Computed values

| formula | space group | case | method | remark | result |
|---|---|---|---|---|---|
| amorphous oxide with a metal composition of In:Ga:Zn = 2:3:1 | - | O atom (neighbours In at 2.08 Å (which has 6 O), In at 2.09 Å (6 O), In at 2.14 Å (6 O)), defect-free, quenched sample 7, 1 eV broadening, energy scale calibrated to ZnO's measured peak | r2SCAN with half a core hole | such values missed their lab check; a learned potential made the glass | X-ray absorption onset E$_{onset}$ at the O K edge (0.25 Mb criterion) 531.62 eV; normalized first moment of the O K-edge XAS spectrum over 528–548 eV 538.54 eV; O K-edge XANES peak energy (peak 1 of 2) 533.4 eV; E$_{peak}$ (O K-edge XAS, 2nd of 2 peaks) 538.3 eV |
| MoC | P-6m2 | In migration by the vacancy mechanism, on Mo's site, paired with a vacancy of Mo | optB86b-vdW on r2SCAN geometries | not checked against measurements; the host rearranges differently round the pair and the lone vacancy | solute–vacancy binding energy (positive = attractive) 0.95 eV |
| protonolysis reaction WO(CH$_3$O)$_3$Cl(g) + CH$_3$OH(g) → WO(CH$_3$O)$_4$(g) + HCl(g) | - | - | transition-state theory with Eckart tunneling on PW6B95-D3(BJ)//ωB97X-D3(BJ) | the same calculation in ωB97M-V missed its lab check on rates | decadic logarithm of the reaction rate constant in cm³ per molecule per second at 100 °C in the high-pressure limit -15.9; decadic logarithm of the reaction rate constant in cm³ per molecule per second at 200 °C in the high-pressure limit -15.8; decadic logarithm of the reaction rate constant in cm³ per molecule per second at 300 °C in the high-pressure limit -15.6; decadic logarithm of the reaction rate constant in cm³ per molecule per second at 400 °C in the high-pressure limit -15.5 |
| isolated W(ads) at step B (triangular microfacet) of Ru(0001) | - | - | transition-state theory on PBEsol | the same calculation in r2SCAN+rVV10 missed its lab check on barriers; the adatom is metastable, as it's lower once it enters or rearranges the surface | hopping rate per path along the step edge, at its foot, at 25 °C 0.0035 s⁻¹; hopping rate per path along the step edge, at its foot, at 100 °C 3.1 s⁻¹; hopping rate per path along the step edge, at its foot, at 250 °C 7300 s⁻¹; hopping rate per path along the step edge, at its foot, at 400 °C 540000 s⁻¹ |
| hexagonal La2O3 | P-3m1 | N on O's site next to Si on La's site, charge +3, spin 1/2, on the O site with 4 La at a mean 2.39 Å, about C1 symmetry, nucleus: N with 1 O at 1.36 Å, 1 Si at 1.82 Å and 2 La at 2.71 to 3.01 Å, part of the defect and with the most spin | DD-PBE0 on HSE06 geometries | - | ¹⁴N isotropic hyperfine coupling constant 27.3 MHz; dipolar hyperfine coupling T of ¹⁴N (A∥ = A$_{iso}$ + 2T) 33.3 MHz; quadrupolar coupling constant C$_Q$ for nitrogen-14 -5.11 MHz; N↑ − N↓ in the atom's Voronoi cell 0.642 electrons |
| aluminum nitride | - | Y atom occupying an Al lattice site next to an Al monovacancy ($\mathrm{Y_{Al}}$–$\mathrm{V_{Al}}$), charge -2, spin 1/2, about Cs symmetry, nucleus: N with 3 Al at 1.86 Å, with the most spin | r2SCAN on HSE06 geometries | - | quadrupolar coupling constant C$_Q$ for nitrogen-14 4.84 MHz; N↑ − N↓ in the atom's Voronoi cell 0.745 electrons |
| polar orthorhombic (Pca21) Hf0.25Zr0.75O2 with La on 12.5% of the cation sites and compensating vacancies on 3.12% of the O sites | - | stress-free, one quasi-random Zr21Hf7La4O62 cell, single domain, axis 1 the long one and 3 along the polarization as counted from fluorite | HSE06 hybrid DFT | not checked against measurements; the polar phase is strongly distorted | piezoelectric tensor component e$_{33}$ -0.58 C m⁻²; piezoelectric tensor component e$_{31}$ -0.86 C m⁻²; piezoelectric tensor component e$_{32}$ -0.87 C m⁻²; piezoelectric tensor component e$_{15}$ -0.03 C m⁻²; piezoelectric tensor component e$_{24}$ 0.58 C m⁻² |
| (101) face of α-cristobalite SiO$_2$ bearing 2.4 –OSi(CH3)3 and 2.4 –OH groups per square nanometer | - | band of the umbrella of CH3 bonded to Si (the lower in wavenumber of 2 such; one mode per cell) at the reacting site after the step O-H* + HfCl4 → O-HfCl3* + HCl, 1.6 nm² cell | GGA-PBEsol | such values missed their lab check in r2SCAN+rVV10; one of several forms of this termination; the product may have lower forms | harmonic frequency ω 1151 1/cm |
| Mo(110) (clean) | - | band of the umbrella of CH3 bonded to Al (one mode per cell) at the reacting site after the step AlMe3 → AlMe2* + Me*, 1.1 nm² cell | GGA-PBEsol | not checked against measurements; the product may have lower forms | infrared band strength per cell for out-of-plane polarisation 3.4 km/mol |
| amorphous In$_2$O$_3$ | - | O atom (bonded to 4 In at 2.10 to 2.31 Å) (the lower in coupling of 2 such), defect-free, quenched sample 5 | r2SCAN meta-GGA | such values missed their lab check; a learned potential made the glass | ¹⁷O quadrupolar coupling constant C_Q 2.44 MHz; η$_Q$ 0.37 |
| gallium nitride | - | Be atom occupying a Ga lattice site next to a N monovacancy ($\mathrm{Be_{Ga}}$–$\mathrm{V_{N}}$), charge +1, spin 1/2, about C3v symmetry, nucleus: N with 4 Ga at 1.90 to 1.98 Å, 1.9 Å from the atom with the most spin, mean of 6 alike | DD-PBE0 on HSE06 geometries | this charge is never the stable one | ¹⁴N isotropic hyperfine coupling constant 4.23 MHz; dipolar hyperfine coupling T of ¹⁴N (A∥ = A$_{iso}$ + 2T) 1.29 MHz; quadrupolar coupling constant C$_Q$ for nitrogen-14 0.61 MHz; N↑ − N↓ in the atom's Voronoi cell 0.025 electrons |
| fluorinated rutile GeO2(110), with 5.6 terminal F and 5.6 bridging F per nm² | - | recoil ejection of Ge from the surface, kick along the outward normal to the Ge atom, which has 4 Ge-O and 2 Ge-F bonds to the surface and lies 1.96 Å below the highest atom, 1.07 nm² cell at 0 K, one trajectory after a recoil of 17.16 eV, the departing fragment being the kicked atoms with any ligands that hung on them, less any that have broken away | r2SCAN molecular dynamics | - | kinetic energy associated with the fragment's normal velocity at 8.17 fs 13.98 eV; kinetic energy associated with the fragment's normal velocity at 18.05 fs 8.22 eV; kinetic energy associated with the fragment's normal velocity at 30.18 fs 5.53 eV; kinetic energy associated with the fragment's normal velocity at 42.24 fs 4.56 eV; kinetic energy associated with the fragment's normal velocity at 58.76 fs 3.41 eV; kinetic energy associated with the fragment's normal velocity at 76.75 fs 2.73 eV |
| (110)-stacked superlattice of perovskite-structured BaTiO$_3$ and BaZrO$_3$ | - | 2 and 2 cation planes in turn, stress-free, space group Pma2, pseudocubic axes a ≤ b | r2SCAN+rVV10 | not checked against measurements | average a-axis polar displacement of titanium atoms 0.000 Å; mean Ti polar displacement along the b axis 0.000 Å; average polar displacement of Ti along c 0.192 Å |
| beta-gallium(III) oxide | - | Ca atom occupying a Ga lattice site next to a Hf atom occupying a Ga lattice site ($\mathrm{Ca_{Ga}}$–$\mathrm{Hf_{Ga}}$), in its lowest form at each charge | HSE06 hybrid DFT | the supercell may bias an open shell's anisotropy; not checked against measurements | change in defect formation energy at -1.5% volumetric strain under hydrostatic deformation, charge state +1, Fermi level at the VBM 347 meV; change in defect formation energy at +1.5% volumetric strain under hydrostatic deformation, charge state +1, Fermi level at the VBM -360 meV; formation enthalpy change of the defect in charge state +1 with +2% equibiaxial strain in the (001) plane, Fermi energy at the valence-band edge -602 meV; ΔE^f (q = +1, E$_F$ = E$_v$, σ ∥ [100], ε = -1%) 74 meV; ΔE^f (q = +1, E$_F$ = E$_v$, σ ∥ [100], ε = +1%) -70 meV |
| 2H-MoS2 | P63/mmc | C on S's site next to Re on Mo's site, 2H polytype, at the measured lattice, charge 0, Cs symmetry, local vibrational mode: the 2nd highest of 3 | GGA-PBEsol | - | harmonic frequency ω 597 1/cm |
| tetragonal ZnMgSe$_2$ | P$\bar{4}$m2, no. 115 | C atom occupying a Zn lattice site ($\mathrm{C_{Zn}}$), an ordered alloy | DD-RSH-CAM | - | nearest-neighbour C–Se distance, charge state -1 1.98 Å; C displacement from the ideal lattice site, charge state -1 1.67 Å; nearest-neighbour C–Se distance, charge state -2 1.87 Å; C displacement from the ideal lattice site, charge state -2 1.99 Å |
| oxygen-modified β-Si$_3$N$_4$(10$\bar{1}$0) (formerly bare, 2 N substituted by 3 O, 0.8 per nm²) | - | recoil ejection of O from the surface, kick along the outward normal to the O atom, which has 2 O-Si bonds to the surface and is outermost, 1.32 nm² cell at 0 K | r2SCAN+rVV10 on r2SCAN geometries | not checked against measurements | neutral O removal energy at frozen geometry 8.44 eV |
| baddeleyite-type hafnia | - | Rh atom occupying a Hf lattice site ($\mathrm{Rh_{Hf}}$), charge +1, spin 1, about C1 symmetry, nucleus: O with 1 Rh at 2.14 Å and 3 Hf at 2.17 to 2.37 Å, 2.14 Å from the atom with the most spin | HSE06 hybrid DFT | - | Fermi contact hyperfine coupling a$_{iso}$ of ¹⁷O -2.98 MHz; A$_{dip}$(¹⁷O) (A∥ = A$_{iso}$ + 2A_dip) -3.52 MHz; C$_Q$(¹⁷O) -4.57 MHz; quadrupolar asymmetry parameter η$_Q$ 0.06; N↑ − N↓ in the atom's Voronoi cell 0.032 electrons; l = 0 projected spin population in the atom's PAW sphere 0.001 electrons |
| the aqueous equilibrium [TiO(C2H4O2)(H2O)4]²⁺ + C2H4O2 ⇌ [TiO(C2H4O2)2(H2O)3]²⁺ + H2O | - | ligand, in any protonation state: acetate | r2SCAN-D4/SMD//B3LYP-D4 with 12 explicit outer waters | not checked against measurements, and ωB97M-V/SMD's mean absolute error on binding constants is 2.5 log units | log K at 25 °C -1.7 |
| gas-phase addition Mo((CH3)3CN)2Cl2 + BH3 → MoH(BH2NC(CH3)3)((CH3)3CN)Cl2 | - | - | transition-state theory with Eckart tunneling on r2SCAN-D4//ωB97X-D3(BJ) | not checked against measurements; in ωB97M-V at 300 °C it's limited by collisions, so only an upper bound; overstated, as the saddle lies below the reactants; may be far slower at low pressure | decadic logarithm of the reaction rate constant in cm³ per molecule per second at 100 °C in the high-pressure limit -9.2; decadic logarithm of the reaction rate constant in cm³ per molecule per second at 200 °C in the high-pressure limit -9.2; decadic logarithm of the reaction rate constant in cm³ per molecule per second at 300 °C in the high-pressure limit -9.1; decadic logarithm of the reaction rate constant in cm³ per molecule per second at 400 °C in the high-pressure limit -9.1 |
| magnesium oxide | - | Hg atom occupying a Mg lattice site ($\mathrm{Hg_{Mg}}$), charge -1, spin 1/2, about Oh symmetry, nucleus: Mg with 6 O at 2.10 to 2.13 Å, 2.97 Å from the atom with the most spin, mean of 12 alike | r2SCAN on HSE06 geometries | the isotropic part lacks core polarization | isotropic hyperfine constant a(²⁵Mg) -1.07 MHz; anisotropic ²⁵Mg hyperfine coupling constant b (A∥ = a + 2b) -0.10 MHz |
| H interstitial near the SiO$_2$/Si(001) interface (model 2) | - | 1.2 Å into the Si from interface 1, bonded to 2 Si at charge +1, bonded to 1 O at charge -1 | TASK | one site in one model; the H stays a proton, with its electrons on the stack's own atoms; the same calculation in HSE06 missed its lab check | 0/-1 CTL with respect to the VBM of Si 0.70 eV |
| 4H-SiC | P63mc | N on C's site next to a vacancy of C, on the hexagonal site of C and the quasi-cubic site of C, net spin 1 μB at charge +2 and 0 μB at charge +1 | r2SCAN meta-GGA | a lower electronic state was found; the pair isn't bound at some charges; such energies were too low in their lab check | vertical luminescence energy for conduction-band electron capture, initial defect charge +2 0.95 eV; vertical defect-to-conduction-band transition energy, initial charge +1 2.32 eV; classical (Franck-Condon) emission energy for radiative hole capture at charge +1 0.29 eV; optical ionization energy (vertical) for hole detrapping from charge +2 1.66 eV |
| carbon substituted for silicon near the interface of SiO$_2$ with the (1$\bar{1}$00) face of 4H-SiC | - | 0.3 Å into the 4H-SiC from interface 2, at a site bonded to 3 C + 1 O | HSE06 hybrid DFT | one site in one model | total spin magnetization in charge state 0 0.00 Bohr magnetons; shortest bond distance from the C atom, to a neighbouring O, charge state 0 1.449 Å; IAO atomic charge of C for the defect in charge state 0 0.28 e |